Simulation summary

Within N12-SX, the (100) surface of PtGeS in Pca21 (5.9 Å film) is found to have an IP of 6.07 eV.
orthorhombic MgAg₂TeSe₄(110) surface in Imma (5.6 Å film) was studied in DFT-HSE06, where its IP equals 5.30 eV.